tetragonal Hf<sub>3</sub>Te<sub>2</sub> (I4/mmm) by vdW-DF-cx -> magnetization M 0.0 μB per atom
monoclinic RbKCO<sub>3</sub> (P2<sub>1</sub>/c) by HSE06 -> theoretical E<sub>g</sub>^dir 5.47 eV, theoretical band gap with SOC 5.47 eV, mass per unit volume 3.01 g/cc, E<sub>compound</sub> − E<sub>competing</sub> phases -5 meV atom⁻¹
monoclinic KC<sub>3</sub>O<sub>4</sub>N<sub>3</sub> (C2/m) by HSE06 -> theoretical E<sub>g</sub>^dir 1.82 eV
monoclinic CaScO<sub>2</sub>Cl (C2/m) by r2SCAN -> shear modulus of elasticity 25 GPa, modulus of elasticity in tension 66 GPa
hexagonal HoMgNi (P-62m) by r2SCAN -> mass per unit volume 7.02 g/cc, E<sub>compound</sub> − E<sub>competing</sub> phases 49 meV atom⁻¹, D(E<sub>F</sub>) 0.84 per eV per atom
NaGaP (C2/m) by r2SCAN+rVV10 -> volume 22 Å³ per atom
beta-Si<sub>3</sub>N<sub>4</sub> (P6<sub>3</sub>/m) by r2SCAN -> mass per unit volume 3.20 g/cc, E<sub>compound</sub> − E<sub>competing</sub> phases -498 meV atom⁻¹, E<sub>coh</sub> per atom 6.01 eV per atom [measured: density = 3.25 g/cm³ (ceramic, 298 K, hot-pressed commercial grade, NC 132); Si3N4 (α, P31c): cohesive energy = 3993.2 kJ/mol]
tetragonal Cs<sub>3</sub>Mn<sub>2</sub>Br<sub>7</sub> (I4/mmm) by r2SCAN+rVV10 -> K<sub>0</sub> 23 GPa
CuSbS3 (P21/c) by HSE06 -> volume 24 Å³ per atom
monoclinic ordered K<sub>0.5</sub>Na<sub>1.5</sub>Al<sub>2</sub>S<sub>3</sub> (C2/m) by the study of doping limits (r2SCAN+rVV10, against HSE06's band edges) -> n-type doping limit (E<sub>CBM</sub> − E<sub>F</sub>) 0.70 eV, p-type Fermi level limit above E<sub>v</sub> 0.02 eV
monoclinic ordered Cd<sub>0.5</sub>Zn<sub>0.5</sub>Te<sub>0.25</sub>Se<sub>0.75</sub> (C2) by r2SCAN+rVV10 -> E<sub>b</sub> (hydrogenic donor) 14.8 meV, orbit radius of a donor electron in the hydrogenic model 48.2 Å, static relative permittivity ε<sub>r</sub> screening a point charge 10.1
tetragonal La<sub>16</sub>VSi<sub>11</sub> (P-4) by r2SCAN (remark: the magnetic order is undecided) -> magnetization M 0.3 μB per atom
tetragonal Sr<sub>3</sub>AlO<sub>4</sub>F (I4/mcm) by HSE06 -> theoretical band gap 5.9 eV
breyite (CaSiO3) (P-1) by r2SCAN+rVV10 -> enthalpy of formation -3.3 eV per atom [measured: formation enthalpy = -1635 kJ/mol (triclinic)]
cubic HoGa (Pm-3m) by r2SCAN (remark: 4f levels left out) -> theoretical band gap 0.0 eV
C15 LaNi<sub>2</sub> by r2SCAN -> enthalpy of formation -0.2 eV per atom [measured: LaNi2 (phase not stated): formation enthalpy = -59.9 kJ/mol]
tetragonal Tl<sub>2</sub>ZnGeTe<sub>4</sub>(110) slab (I-42m) by r2SCAN+rVV10 -> surface energy per unit area 0.3 J/m²
tetragonal SrCu<sub>4</sub>Ga<sub>2</sub> (I4/mmm) by r2SCAN -> enthalpy of formation -0.1 eV per atom
Mg4ZnSe5 (R3m) by r2SCAN+rVV10 -> flatness of the crystal's equilibrium form 1
rhombohedral Sc<sub>6</sub>IrO<sub>12</sub> (R-3), carbon in an interstitial position by r2SCAN (remark: with the framework broken) -> C binding energy (one added atom) 0.17 eV
monoclinic Fe<sub>3</sub>Pd<sub>8</sub>(113) slab (C2/m), slab: large by learned potential, on a structure that it relaxed and DFT didn't -> CO adsorption energy from a machine learning potential (structure relaxed with that potential, not DFT) -1.487 eV
orthorhombic Rb<sub>2</sub>PtAs<sub>2</sub> (Cmcm) by r2SCAN+rVV10 -> elongation ratio of the Wulff shape 1.988, flatness of the crystal's equilibrium form 1.04, area fraction of the dominant facet family in the Wulff shape 38 %, weighted surface energy of the Wulff shape 0.40 J/m², formation energy of a 5-nanometer particle -0.495 eV per atom, sphericity of the Wulff shape 0.86
Co4Al5Si (P3m1) by r2SCAN -> enthalpy of formation -0.4 eV per atom
V4Mo3Al (P4/mmm) by PBEsol -> mass per unit volume 7.67 g/cc, E<sub>compound</sub> − E<sub>competing</sub> phases 34 meV atom⁻¹, D(E<sub>F</sub>) 0.65 per eV per atom
cubic Sc<sub>3</sub>SnC (Pm-3m) by r2SCAN -> mass per unit volume 4.77 g/cc, E<sub>compound</sub> − E<sub>competing</sub> phases -123 meV atom⁻¹, E<sub>coh</sub> per atom 5.49 eV per atom, D(E<sub>F</sub>) 0.51 per eV per atom
monoclinic TaV<sub>2</sub>W<sub>2</sub>Si<sub>10</sub>(110) slab (C2) by r2SCAN -> surface energy per unit area 2.2 J/m²
Th2Pd (I4/mcm) by r2SCAN -> enthalpy of formation -0.5 eV per atom
tetragonal ordered In<sub>0.5</sub>Al<sub>0.5</sub>P (I-42d) by HSE06 -> HSE06 hole complexity factor 1.8, m<sub>h</sub>* in the lightest direction (HSE06) 0.61 mₑ, HSE06 hole effective mass along the heaviest direction 0.68 mₑ, minimum vertical separation between the two highest valence bands near the VBM (HSE06) 0.01 eV, assured valence-band Fermi surface complexity factor N<sub>v</sub>*K* from HSE06 1.8, assured DOS mass m<sub>d</sub>* for holes from HSE06 0.96 mₑ
Mn2Ru3Al6 (I4/mmm), (001) surface by r2SCAN -> surface energy per unit area 1.4 J/m²
triclinic Au<sub>9</sub>Si<sub>2</sub>O<sub>8</sub>(NO<sub>3</sub>) (P1) by r2SCAN -> volume 16 Å³ per atom
tetragonal Ag<sub>8</sub>Cd<sub>15</sub>Al<sub>8</sub>WO<sub>32</sub> (I-4) by r2SCAN -> mass per unit volume 6.28 g/cc, E<sub>compound</sub> − E<sub>competing</sub> phases 191 meV atom⁻¹, E<sub>coh</sub> per atom 4.22 eV per atom, D(E<sub>F</sub>) 0.04 per eV per atom
PuSb3 (C2/m), (100) surface by r2SCAN -> surface energy per unit area 0.4 J/m²